Calculated properties

## diamond cubic Si in Fd-3m, Mg on Si's site, charge +1, spin 3/2, about Td symmetry, nucleus: Si with 4 Si at 2.35 to 2.36 Å, 5.93 Å from the atom with the most spin, mean of 12 alike
PBEsol on HSE06 geometries results
remark: a mean over unlike nuclei or directions
net unpaired spin inside the atomic Voronoi polyhedron: 0.033 electrons